ScRh4Al3 in Im-3m, #229
functional: r2SCAN
density: 7.98 g/cm³
energy above competing phases: 17 meV/atom
cohesive energy: 5.72 eV/atom
states at Fermi level: 0.22 per eV per atom

ScAlCO in P63mc
functional: r2SCAN+D4
density: 3.61 g/cm³

Zr3AlC2 MAX phase in P6_3/mmc, #194
functional: r2SCAN
density: 5.61 g/cm³
energy above competing phases: 18 meV/atom
cohesive energy: 6.84 eV/atom
states at Fermi level: 0.26 per eV per atom
experiment: density = 5.77 g/cm³ (theoretical density from lattice parameters)

UO2Br2 in Pnma, #62
functional: r2SCAN
density: 6.05 g/cm³
energy above competing phases: -13 meV/atom
cohesive energy: 5.14 eV/atom